Within PET-OMAD-S (machine-learned potential), AuPAs (No. 198) is found to have an incompressibility of 111 GPa.